First-principles data

formula & symmetry & system & functional & result & experiment \\
\hline
ZrPtAl & P$\bar{6}$2m & - & r²SCAN & electron-phonon resistivity at 300 K 61 μΩ cm & - \\
MgCd(SCN)4 & P21 & - & DD-r²SCANH with spin-orbit coupling & DD-r²SCANH E$_g$(min. direct) − E$_g$(fundamental) 0.00 eV & - \\
ZrNiBi & F$\bar{4}$3m & - & GGA-PBEsol & phonon-limited electrical resistivity at 300 K in the lowest-resistivity direction 50.42 μΩ cm; resistivity anisotropy ρ$_{max}$/ρ$_{min}$ 1.00; electron-phonon resistivity at 77 K in the Ziman approximation 9.86 μΩ cm; phonon-limited TCR at 300 K 0.35 % per K; Drude scattering time τ at 300 K 5.6 fs; PBEsol plasma energy 4.18 eV & - \\
GaAl2 & I4/mmm & - & r²SCAN, from the optical spectrum & free-carrier plasma energy 11.82 eV & - \\
ReO$_2$F & P4/mmm & - & r²SCAN+rVV10 & cell volume per atom 14 Å^3/atom & - \\
RbSrPSe$_2$S$_2$ & Pnma & - & r²SCAN+rVV10 & calculated E$_{gap}$ 2.4 eV & - \\
RbNaHfO$_3$ & Cmcm & - & HSE06, on the structure from r²SCAN & electronic contribution to the relative permittivity at the HSE06 level 2.83 & - \\
Pt5AgSi & P4/mmm & - & r²SCAN & calculated density 16.86 g/cm³; cohesion energy 5.45 eV/atom; DOS at E$_F$ 0.73 per eV per atom & - \\
InBO2 & P63/m & - & r²SCAN with independent particles and HSE06's gap & ε$_∞$ (IPA) 3.82; polarization-dependent absorption edge shift 0.03 eV; photovoltaic efficiency limit for an absorber thickness of 500 nm 12.1 %; absorption coefficient at 589 nm 0.00 per μm & - \\
Ta2BSe2 & P-3m1 & - & optB86b-vdW & cell volume per atom 18 Å^3/atom & - \\
Mg$_4$Al$_3$Ge$_4$ & C2/m & wavelength: 300, thickness: 10 & GGA-PBEsol & minimum plasma energy over polarizations 3.78 eV; 300 nm reflectivity 76 %; negative of the ratio of the real to the imaginary part of the permittivity at 300 nm 1.60; L* value 85; CIELAB a* -2; b* value -4 & - \\
SrPaN$_2$ & P6$_3$/mmc & - & isotropic Eliashberg theory in PBEsol & isotropic Eliashberg T$_c$ 0.0 K & - \\
Na$_5$Y$_4$Si$_4$O$_{16}$F & I$\bar{4}$ & - & r²SCAN & cell volume per atom 12 Å^3/atom & - \\
Sr3WN4 & P-421c & - & r²SCAN & formation energy -1.0 eV/atom & - \\
LiBeP & P4/nmm & - & r²SCAN, with polar phonons by Feynman's polaron & Fröhlich polaron mass for electrons 0.369 mₑ; hole large-polaron effective mass 0.439 mₑ & - \\
ordered Cs$_{0.5}$Rb$_{0.5}$Au & Fm$\bar{3}$m & carriers: holes & PBEsol, with the gap widened to HSE06's & ε$_∞$ (scissor-corrected to the HSE06 gap) 5.3; static permittivity ε$_s$ (HSE06-corrected band gap) 9.9 & - \\
MgGeI4 & P21/m & - & r²SCAN+rVV10, averaged at 300 K & average hole effective mass 1.95 mₑ & - \\
BaCu$_2$SnSe$_4$ (barium copper tin selenide) & Ama2 & - & HSE & calculated E$_{gap}$ 1.6 eV & band gap = 1.72 eV (orthorhombic) \\
LaRhGeSi & Cmcm & - & PBEsol, fully quasi-harmonic & full-QHA α$_V$/3 at 300 K (PBEsol) 9.3 ppm/°C & - \\
Na$_2$LiAlF$_6$ & I4$_1$/acd & - & PBE0 & formation energy -3.3 eV/atom & - \\
PbSnW2O8 & C2 & - & r²SCAN+rVV10 & formation energy -2.0 eV/atom & - \\
Cs$_2$Rb$_2$(N$_3$)$_3$Br & Pn$\bar{3}$ & - & r²SCAN & formation energy -0.4 eV/atom & - \\
In$_2$Te$_3$ (indium sesquitelluride) & R$\bar{3}$c & - & r²SCAN+rVV10 & calculated density 6.31 g/cm³; cohesion energy 2.90 eV/atom; DOS at E$_F$ 0.035 per eV per atom & In2Te3 (F-43m): density = 5.798 g/cm³ (X-ray), cohesive energy = 2.72 eV per atom (heats of formation) \\
PtAuSbTe$_3$ & P3m1 & - & phonons alone in r²SCAN, at 300 K & electron λ$_{mfp}$ (300 K, r2SCAN) 6.3 nm & - \\